Formula	Space group	System	Theory	Remark	Result
cuprostibite (dicopper antimonide)	-	(001)-plane biaxial strain: +1.5%, cell clamped out of plane	DFT (PBE)	-	average DOS within approximately ±0.2 eV of the Fermi level 0.328 states/eV per atom; strain energy per atom 4.456 meV/atom; direction-averaged in-plane stress σip (positive for tension) 2.657 GPa
tetragonal Nb4N3	-	-	DFT (PBE)	-	average DOS within approximately ±0.2 eV of the Fermi level 0.404 states/eV per atom
TiMo	Pm-3m	-	DFT (PBEsol)	-	average DOS within approximately ±0.2 eV of the Fermi level 1.674 states/eV per atom; Fermi-surface average of vF 4.306 10⁵ m/s; total energy with respect to the Cmmm structure 51.32 meV/atom
InGeSbTe4	I-4m2	at 6 GPa	r2SCAN meta-GGA	-	average DOS within approximately ±0.2 eV of the Fermi level 0.305 states/eV per atom
HfZrCr2N4	Pmm2	-	DFT (PBE)	-	average DOS within approximately ±0.2 eV of the Fermi level 0.445 states/eV per atom; degree of spin polarisation around EF 28.81 %; highest spin moment of any atom 2.018 Bohr magnetons
Pb2TiNbO6	P4/mmm	-	DFT (PBE)	-	average DOS within approximately ±0.2 eV of the Fermi level 0.258 states/eV per atom; degree of spin polarisation around EF 5.61 %
Fe4RhCo3	P4/mmm	-	optB88-vdW	-	average DOS within approximately ±0.2 eV of the Fermi level 0.849 states/eV per atom; degree of spin polarisation around EF -65.15 %; highest spin moment of any atom 2.842 Bohr magnetons
Sc2MnS4Cl2	I4/mmm	-	DFT (PBE)	-	average DOS within approximately ±0.2 eV of the Fermi level 0.529 states/eV per atom; highest spin moment of any atom 3.281 Bohr magnetons
Ni4AgAuSn2	P4/mmm	-	DFT (PBEsol)	-	average DOS within approximately ±0.2 eV of the Fermi level 0.561 states/eV per atom
PtPd	R-3m	keeping the FePd lattice	DFT-LDA	-	average DOS within approximately ±0.2 eV of the Fermi level 1.649 states/eV per atom; Fermi-surface average of vF 3.872 10⁵ m/s
copper gallium selenide (CuGaSe2)	P63/mmc	(0001) in-plane biaxial strain of +3%	DFT (PBEsol)	doubtful	average DOS within approximately ±0.2 eV of the Fermi level 0.038 states/eV per atom
titanium mononitride (TiN)	-	keeping the GaN lattice	DFT-LDA	-	average DOS within approximately ±0.2 eV of the Fermi level 0.404 states/eV per atom; Fermi-surface average of vF 7.268 10⁵ m/s
ZrGeSb	P4/nmm	-	revPBE	-	average DOS within approximately ±0.2 eV of the Fermi level 0.343 states/eV per atom
In2TeP	Imma	at a pressure of 2 GPa	PBE+D3(BJ)	-	average DOS within approximately ±0.2 eV of the Fermi level 0.194 states/eV per atom
LiAg5Pb2	Pm	-	DFT (PBEsol)	-	average DOS within approximately ±0.2 eV of the Fermi level 0.271 states/eV per atom
LiZnAuSn	F-43m	at 6 GPa	r2SCAN+SOC	-	average DOS within approximately ±0.2 eV of the Fermi level 0.198 states/eV per atom; Fermi-surface average of vF 10.58 10⁵ m/s
CaSn	Cmcm	-	DFT-LDA	-	average DOS within approximately ±0.2 eV of the Fermi level 0.475 states/eV per atom; Fermi-surface average of vF 4.510 10⁵ m/s
ordered WTe0.75S1.25	-	2D form	WC	-	average DOS within approximately ±0.2 eV of the Fermi level 0.237 states/eV per atom
Ti2Ru4RhAl3	P4mm	-	DFT (PBEsol)	-	average DOS within approximately ±0.2 eV of the Fermi level 0.475 states/eV per atom
Sn	Ia-3	-	DFT (PBEsol)	-	average DOS within approximately ±0.2 eV of the Fermi level 0.310 states/eV per atom
TaVSe2	R-3m	keeping the TaVS2 lattice	DFT-LDA	-	average DOS within approximately ±0.2 eV of the Fermi level 1.001 states/eV per atom; Fermi-surface average of vF 3.633 10⁵ m/s
LuNi5	P6/mmm	(11-20) in-plane biaxial strain of -1.2%	DFT (PBEsol)	-	average DOS within approximately ±0.2 eV of the Fermi level 1.062 states/eV per atom; degree of spin polarisation around EF -14.89 %; highest spin moment of any atom 0.301 Bohr magnetons; strain energy per atom 3.912 meV/atom; direction-averaged in-plane stress σip (positive for tension) -3.954 GPa
Ag2CuSn	P3m1	at 20 GPa	r2SCAN+rVV10	-	average DOS within approximately ±0.2 eV of the Fermi level 0.281 states/eV per atom; Fermi-surface average of vF 9.793 10⁵ m/s
PdSi	Pmmn	on the lattice of NiSi	DFT (PBEsol)	-	average DOS within approximately ±0.2 eV of the Fermi level 0.218 states/eV per atom; Fermi-surface average of vF 6.848 10⁵ m/s
BiPFe2O6	R3m	no spin	DFT-LDA	-	average DOS within approximately ±0.2 eV of the Fermi level 0.842 states/eV per atom
SrGeAs2	P3m1	-	r2SCAN+D3(BJ)	-	average DOS within approximately ±0.2 eV of the Fermi level 0.472 states/eV per atom; Fermi-surface average of vF 1.916 10⁵ m/s
Zr4Cu4HgGe	Cmmm	(010) in-plane biaxial strain of -1%	DFT (PBEsol)	-	average DOS within approximately ±0.2 eV of the Fermi level 0.744 states/eV per atom; strain energy per atom 2.114 meV/atom; direction-averaged in-plane stress σip (positive for tension) -2.043 GPa
CrSi	P213	+2% biaxial strain in the (001) plane	r2SCAN meta-GGA	-	average DOS within approximately ±0.2 eV of the Fermi level 1.019 states/eV per atom; strain energy per atom 13.09 meV/atom; direction-averaged in-plane stress σip (positive for tension) 8.466 GPa
AuCuSn2	P-3m1	uniaxial strain ∥ [0001]: +3%, transverse dimensions constant	optB88-vdW	-	average DOS within approximately ±0.2 eV of the Fermi level 0.355 states/eV per atom; Fermi-surface average of vF 10.87 10⁵ m/s; uniaxial tensile stress (negative in compression) 3.488 GPa
IrCuAl3	P3m1	on the lattice of CoCuAl3	SCAN	-	average DOS within approximately ±0.2 eV of the Fermi level 0.182 states/eV per atom
HfW2N3	P-3m1	-	DFT (PBE)	-	average DOS within approximately ±0.2 eV of the Fermi level 0.414 states/eV per atom
platinum(IV) sulfide (PtS2)	P63/mmc	-	DFT-LDA	-	average DOS within approximately ±0.2 eV of the Fermi level 0.585 states/eV per atom